The etch step (*C)3Si• + CH3Cl(g) → (*C)3SiCl + CH3(g) (the dangling bond taking Cl from CH3Cl) on (0001) face of 4H-SiC with one hydrogen atom bonded to every surface silicon atom (0.98 nm² cell) was studied in r2SCAN+rVV10 (remark: this method missed its lab check on barriers; on the hexagonally stacked one of this polytype's two terraces; semilocal DFT tends to lower or remove radicals' barriers), where its energy barrier from the adsorbed reactants to the transition state equals 0.08 eV, its relative TS energy (separated reactants = 0) equals -0.11 eV, its transition-state energy relative to the adsorbed products equals 1.18 eV and its ΔE_overall (maximum of later-state minus earlier-state energy, incl. desorption) equals 0.09 eV.

The reaction Cu(acac)2 → Cu(acac)* + acac* (dissociative adsorption) on clean Co(0001) (0.84 nm² cell) was studied in r2SCAN+rVV10 (remark: this method missed its lab check on barriers; a barrierless path may exist; a higher saddle may lie on the way; crowded by its periodic images; the saddle covers only a later part of the step), where its activation barrier from the adsorbed state equals 0.15 eV, its saddle-point energy relative to the separated reactants equals -2.30 eV and its overall activation energy, largest rise from any state to a later one equals 0.15 eV.

The reaction InCH3(g) + NH2* → NH(InH(CH3))* (insertion in a surface bond) at a surface Al atom on H-passivated AlN(0001), except at the reaction site (H on three top atoms in four, a neighbouring Al bears H, 1.00 nm² cell) was studied in r2SCAN+rVV10 (remark: not checked against measurements; a higher saddle may lie on the way; a lower path may exist; the path was followed in a higher electronic state; the surface rearranged as it relaxed), where its activation barrier from the adsorbed state equals 2.95 eV, its saddle-point energy relative to the separated reactants equals 0.39 eV and its backward reaction barrier equals 1.91 eV.

The reaction AsH2C(CH3)3(g) → AsHC(CH3)3* + H* (dissociative adsorption; AsHC(CH3)3 goes to the In atom and H to the P atom) at two bonded surface atoms (bare In and bare P) on clean (2×2)-reconstructed InP(111)A surface (1.80 nm² cell) was studied in ωB97M-V//r2SCAN+rVV10 (remark: r2SCAN+rVV10 missed its lab check on barriers), where its activation barrier from the adsorbed state equals 1.27 eV, its saddle-point energy relative to the separated reactants equals 0.52 eV and its backward reaction barrier equals 1.51 eV.

The reaction Ge-O-H* + Sn(NMe2)4 → Ge-O-Sn(NMe2)3* + HNMe2 (next cycle's ligand exchange; following O-H* + GeCl4 → O-GeCl3* + HCl and then O-GeCl3* + H2O → O-GeCl2(OH)* + HCl and then O-GeCl2(OH)* + H2O → O-GeCl(OH)2* + HCl and then O-GeCl(OH)2* + H2O → O-Ge(OH)3* + HCl; the grafted Ge is bonded to one O of the surface) on α-cristobalite SiO2(101) with 4.9 single silanols per nm² (1.63 nm² cell) was studied in HSE06-D3(BJ)//r2SCAN+rVV10 with a ωB97M-V cluster correction (remark: r2SCAN+rVV10 missed its lab check on barriers; a lower path may exist), where its Ea (from the adsorbed state) equals 0.52 eV, its relative energy of the TS (separated reactants = 0) equals -1.06 eV, its transition-state energy relative to the adsorbed products equals 0.88 eV and its effective activation barrier E_eff (maximum height of any state above any preceding state, desorption included) equals 0.77 eV.

The ligand transfer F* + SiCl(CH3)3 → Cl* + SiF(CH3)3, which hands Cl to a top Sc atom (originally bonded to 5 F) on 5-fold site on the ScF3(100) surface (1.62 nm² cell) was studied in ωB97M-V//r2SCAN+rVV10 (remark: r2SCAN+rVV10 missed its lab check on barriers), where its intrinsic activation energy (relative to the adsorbed reactant) equals 0.65 eV, its transition-state energy vs. reactants at infinite separation equals -0.43 eV and its ETS − E_products(ads) equals 0.81 eV.

Within RPBE//r2SCAN+rVV10, the reaction NH3 → NH2* + H* (dissociative adsorption) on bare β-Ga2O3(010) (1.37 nm² cell) (remark: r2SCAN+rVV10 missed its lab check on barriers) is found to have an activation barrier from the adsorbed state of 0.75 eV, a saddle-point energy relative to the separated reactants of -0.55 eV and a backward reaction barrier of 1.20 eV.

Within RPBE//r2SCAN+rVV10, the reaction AsH2* → AsH* + H* (decomposition of an adsorbed fragment; the group's H moves to a surface P atom that is three or more bonds from its site, and its As atom bonds to a surface P atom that is three or more bonds from its site) at two bonded surface atoms (Ga-AsH2 and P-H) on otherwise adsorbate-free GaP(110) (1.25 nm² cell) (remark: r2SCAN+rVV10 missed its lab check on barriers; the saddle may be that of another motion) is found to have a reaction barrier of 1.47 eV and a ΔE‡_rev of 0.06 eV.

The reaction O-H* + Y(MeCp)3 → O-Y(MeCp)2* + MeCpH (first ligand exchange) on hydroxylated bixbyite Y2O3(111), with 3.1 bridging OH per nm² (1.94 nm² cell) was studied in ωB97M-V//r2SCAN+rVV10 (remark: r2SCAN+rVV10 missed its lab check on barriers; a higher saddle may lie on the way), where its activation barrier from the adsorbed state equals 1.40 eV, its saddle-point energy relative to the separated reactants equals -0.28 eV and its barrier for the back reaction of the adsorbed products equals 0.83 eV.

Within RPBE//r2SCAN+rVV10, the etch step CH3Cl(g) → CH3 (on 1 O) + Cl (on 1 Al), with the surface's O-Al and O-Al formed (CH3Cl breaking its C-Cl bond) on bare α-Al2O3(0001) (1.37 nm² cell) (remark: not checked against measurements) is found to have an intrinsic activation energy (relative to the adsorbed reactant) of 1.26 eV, a transition-state energy vs. reactants at infinite separation of 0.91 eV and a backward reaction barrier of 1.94 eV.

The reaction ZrCl4 → ZrCl3* + Cl* (dissociative adsorption) on bare wurtzite ZnO(10-10) (1.34 nm² cell) was studied in HSE06-D3(BJ)//r2SCAN+rVV10 (remark: r2SCAN+rVV10 missed its lab check on barriers), where its Ea (from the adsorbed state) equals 0.42 eV, its relative energy of the TS (separated reactants = 0) equals -3.94 eV and its ΔE‡_rev equals 0.07 eV.

Within RPBE//r2SCAN+rVV10, the etch step (*Ge)2(*GeH)GeF + F(g) → (*Ge)2GeF2 + *GeH• (F• breaking the Ge-Ge dimer bond) on (2×1)-reconstructed Ge(100) carrying one H on every dimer atom (1.28 nm² cell) (remark: r2SCAN+rVV10 missed its lab check on barriers; a barrierless path may exist; its electronic state is in doubt; semilocal DFT tends to lower or remove radicals' barriers) is found to have a reaction barrier with respect to the path's starting point of 0.20 eV, a transition-state energy vs. reactants at infinite separation of -2.91 eV and a backward reaction barrier of 0.17 eV.

Within RPBE//r2SCAN+rVV10, the reaction N-H* + MoO2Cl2 → N-MoO2Cl* + HCl (first ligand exchange) on θ-TaN(0001), with a full layer of NH in the places of the next N (0.89 nm² cell) (remark: r2SCAN+rVV10 missed its lab check on barriers; a higher saddle may lie on the way; a lower path may exist; a structure isn't fully relaxed; its electronic state is in doubt) is found to have an activation barrier from the adsorbed state of 1.81 eV and a barrier for the back reaction of the adsorbed products of 1.85 eV.

The reaction MoCl4* → MoCl3* + Cl* (further dissociation; following MoCl5 → MoCl4* + Cl*; the grafted Mo is bonded to three Rh of the surface) on bare Rh(111) (0.99 nm² cell) was studied in r2SCAN+rVV10 (remark: not checked against measurements; r2SCAN+rVV10's magnetism here may be an artefact), where its ΔE‡ equals 0.30 eV and its backward reaction barrier equals 0.04 eV.

Within RPBE//r2SCAN+rVV10, the etch step (*N)3Si(OH) + H2O(g) → (*N)2Si(OH)2 + *NH (H2O breaking the Si-N back bond, with a neighbouring group of the surface as the proton's relay) on β-Si3N4(10-10) with 4.5 NH2 and 4.5 NH per nm² (1.32 nm² cell) (remark: r2SCAN+rVV10 missed its lab check on barriers) is found to have an energy barrier from the adsorbed reactants to the transition state of 2.77 eV, a relative TS energy (separated reactants = 0) of 2.56 eV and a ΔE‡_rev of 2.32 eV.

Within r2SCAN+rVV10, the reaction O-H* + O-BCl2* → (O)2BCl* + HCl (later ligand exchange; following O-H* + BCl3 → O-BCl2* + HCl; the grafted B is bonded to two O of the surface) on hydroxylated m-HfO2(001) (7.6 bridging OH nm⁻²) (1.06 nm² cell) (remark: this method missed its lab check on barriers; a lower path may exist; the initial surface has a lower form; the products lie above the transition state; the saddle covers only part of the step) is found to have a reaction barrier of 0.41 eV.

The reaction CCl4(g) → CCl3* + Cl* (dissociative adsorption; CCl3 goes to the As atom and Cl to the Ga atom) at two bonded surface atoms (bare Ga and bare As) on clean (2×2)-reconstructed GaAs(111)A surface (1.66 nm² cell) was studied in rev-vdW-DF2//r2SCAN+rVV10 (remark: r2SCAN+rVV10 missed its lab check on barriers), where its activation barrier from the adsorbed state equals 0.34 eV, its saddle-point energy relative to the separated reactants equals -0.01 eV, its backward reaction barrier equals 0.64 eV and its overall activation energy, largest rise from any state to a later one equals 0.34 eV.

Within HSE06-D3(BJ)//r2SCAN+rVV10, the etch step I2(g) → I (on the site's neighbour I) + I (on the site's neighbour Si), with the surface's Si-Si (the named bond) parted (the first reaction of I2 near the Si-Si chain bond of (*Si)(*SiH)SiI2; once the site has reacted with 1 HI) on slab of Si(110) whose top-layer atoms are each capped with one H (1.25 nm² cell) (remark: r2SCAN+rVV10 missed its lab check on barriers; a barrierless path may exist; a lower path may exist; another bond may react more easily) is found to have an energy barrier from the adsorbed reactants to the transition state of 1.23 eV, a relative TS energy (separated reactants = 0) of 0.51 eV and a ΔE‡_rev of 0.65 eV.

The reaction TiCl3* → TiCl2* + Cl* (further dissociation; following TiCl4 → TiCl3* + Cl*; the grafted Ti is bonded to three Al of the surface) on bare Al(111) (1.10 nm² cell) was studied in rev-vdW-DF2//r2SCAN+rVV10 (remark: not checked against measurements; a lower path may exist), where its barrier height with respect to the start of the path equals 0.52 eV and its backward reaction barrier equals 0.00 eV.

The reaction Ge2H6(g) → Ge2H5* + H* (dissociative adsorption) at the two atoms of one dimer (bare Ge and bare Ge) on clean Si(001)-2x1 (2.36 nm² cell) was studied in RPBE//r2SCAN+rVV10 (remark: r2SCAN+rVV10 missed its lab check on barriers; a barrierless path may exist), where its activation barrier from the adsorbed state equals 0.68 eV.

Within r2SCAN+rVV10, the reaction O-TiCl3* + H2O → O-TiCl2(OH)* + HCl (co-reactant's ligand exchange; following O-H* + TiCl4 → O-TiCl3* + HCl; the grafted Ti is bonded to two O and one OH of the surface) on hydroxylated m-ZrO2(001) (7.5 bridging OH nm⁻²) (1.07 nm² cell) (remark: this method missed its lab check on barriers; a lower path may exist; the barrier may be largely the molecule's release from another site) is found to have an Ea (from the adsorbed state) of 1.69 eV, a relative energy of the TS (separated reactants = 0) of 0.38 eV and an activation energy of the back reaction from an intermediate of 0.81 eV.

The reaction CH3* + H* → CH4(g) (recombinative desorption) at two top atoms that face each other across a trough (Ga-CH3 and N-H) on GaN (10-10) surface, otherwise clean (1.32 nm² cell) was studied in ωB97M-V//r2SCAN+rVV10 (remark: r2SCAN+rVV10 missed its lab check on barriers), where its ΔE‡ equals 1.74 eV and its barrier for the back reaction of the adsorbed products equals 0.84 eV.

The ligand transfer F* + AlH(CH3)2 → H* + AlF(CH3)2, which hands H to a top La atom (originally bonded to 9 F) on LaF3(0001) (1.33 nm² cell) was studied in r2SCAN+rVV10 (remark: this method missed its lab check on barriers; a higher saddle may lie on the way; a lower path may exist; other bonds change too; the barrier may be largely the molecule's release from another site; the saddle may be that of another motion), where its intrinsic activation energy (relative to the adsorbed reactant) equals 0.90 eV, its transition-state energy vs. reactants at infinite separation equals -0.91 eV, its ETS − E_products(ads) equals 0.32 eV and its max_(i<j) (Ej − Ei) along the reaction path, including desorption equals 2.32 eV.

Within HSE06-D3(BJ)//r2SCAN+rVV10, the reaction SiH2Cl2(g) → SiH2Cl* + Cl* (dissociative adsorption; SiH2Cl goes to the Ge atom and Cl to the Ga atom) at the two atoms of one dimer (bare Ge and bare Ga) on H/Ge(001)-(2×1), H-covered everywhere but the reaction site (2.56 nm² cell) (remark: r2SCAN+rVV10 missed its lab check on barriers) is found to have an activation barrier from the adsorbed state of 0.62 eV, a saddle-point energy relative to the separated reactants of -0.07 eV and an overall activation energy, largest rise from any state to a later one of 0.62 eV.

The etch step (*N)(*O)2Si(OH) + H2O(g) → (*N)(*O)Si(OH)2 + *OH (H2O breaking the Si-O back bond) on amorphous Si2N2O surface bearing 1.7 NH2 groups, 3.4 OH groups and 3.4 NH groups per square nanometer (at the Si that starts bonded to O at 1.62, O at 1.63, O at 1.63 and N at 1.71 Å, whose 1.63 Å bond breaks, 1.18 nm² cell) was studied in HSE06-D3(BJ)//r2SCAN+rVV10 (remark: r2SCAN+rVV10 missed its lab check on barriers; a higher saddle may lie on the way; its edge-sharing tetrahedra may be unusually reactive; one patch of a glass that a learned potential made; one site of one small amorphous model; the surface is metastable, as it has a lower form), where its energy barrier from the adsorbed reactants to the transition state equals 1.78 eV, its relative TS energy (separated reactants = 0) equals 0.83 eV and its ΔE‡_rev equals 0.42 eV.

Within RPBE//r2SCAN+rVV10, the reaction N-H* + BCl3 → N-BCl2* + HCl (first ligand exchange) on TiN(111) surface with every next-layer N site occupied by NH (0.93 nm² cell) (remark: r2SCAN+rVV10 missed its lab check on barriers) is found to have an activation barrier from the adsorbed state of 0.86 eV, a saddle-point energy relative to the separated reactants of 1.02 eV, a back-reaction barrier (largest minimum-to-saddle climb) of 1.20 eV and a ΔE‡_overall, largest rise from any state to a subsequent one, desorption step included of 1.02 eV.

The ligand transfer F* + Sn(acac)2 → acac* + SnF(acac), which hands acac to a top Ca atom (originally bonded to 7 F) on CaF2(111) (1.52 nm² cell) was studied in r2SCAN+rVV10 (remark: this method missed its lab check on barriers; a higher saddle may lie on the way; a lower path may exist), where its intrinsic activation energy (relative to the adsorbed reactant) equals 0.79 eV, its transition-state energy vs. reactants at infinite separation equals -0.35 eV, its ETS − E_products(ads) equals 0.84 eV and its max_(i<j) (Ej − Ei) along the reaction path, including desorption equals 1.46 eV.

Within r2SCAN+rVV10, the reaction Br* + H* → HBr(g) (recombinative desorption) at two neighbouring top atoms (Ge-Br and Sn-H) on hydrogen-passivated germanium (111) surface outside the reaction site (1.25 nm² cell) (remark: this method missed its lab check on barriers; no saddle was found) is found to have a ΔE‡ of 2.16 eV.

The reaction AlCl3 → AlCl2* + Cl* (dissociative adsorption) on clean Cu(111) (0.88 nm² cell) was studied in rev-vdW-DF2//r2SCAN+rVV10 (remark: r2SCAN+rVV10 missed its lab check on barriers; the saddle covers only part of the step), where its activation barrier from the adsorbed state equals 0.20 eV, its saddle-point energy relative to the separated reactants equals -1.03 eV and its backward reaction barrier equals 0.08 eV.

The reaction Si-N + HBr → Si-Br + H-N of one molecule with one Si-N bond in a-Hf2Si2O5N2 (at one 1.75 Å bond picked for a low transition state and as typical, with the attacked Si bonded to 2 O and 2 N, and the leaving N to 3 Si at angles of 110° and 120° to the bond) was studied in rev-vdW-DF2 on r2SCAN+rVV10 geometries (remark: barely checked against measurements; a learned potential made the glass; other bonds change too; probably about 0.2 eV too low, to judge by coupled cluster on molecules; the search is unsure in glasses with a metal; includes the molecule's move from another atom, where it may react more easily; the attacked bond doesn't fully break; a higher saddle may lie on the way), where its E_act with respect to the molecule's most favorable state next to the bond equals 0.38 eV.

Within HSE06-D3(BJ)//r2SCAN+rVV10, the reaction H2O(g) → OH* + H* (dissociative adsorption; OH goes to the Ga atom and H to the Sb atom) at two bonded surface atoms (bare Ga and bare Sb) on clean GaSb(110) (1.58 nm² cell) (remark: r2SCAN+rVV10 missed its lab check on barriers) is found to have an activation barrier from the adsorbed state of 1.64 eV, a saddle-point energy relative to the separated reactants of 0.85 eV and a backward reaction barrier of 0.76 eV.

Within HSE06-D3(BJ)//r2SCAN+rVV10, the reaction O-H* + O-Zr(C5H5)(NMe2)2* → (O)2Zr(C5H5)(NMe2)* + HNMe2 (later ligand exchange; following O-H* + ZrCp(NMe2)3 → O-Zr(C5H5)(NMe2)2* + HNMe2; the grafted Zr is bonded to one O of the surface; one surface proton has also moved) on amorphous Ta2O5 surface with an OH density of 4.7 nm⁻² (1.27 nm² cell) (remark: r2SCAN+rVV10 missed its lab check on barriers; a higher saddle may lie on the way; one patch of a glass that a learned potential made; the forward barrier counts from a state in which a bond has already changed; the saddle covers only a later part of the step; the saddle may be that of another motion; the starting surface has a lower form) is found to have a barrier height with respect to the start of the path of 0.19 eV and a ΔE‡_overall, largest rise from any state to a subsequent one, desorption step included of 0.87 eV.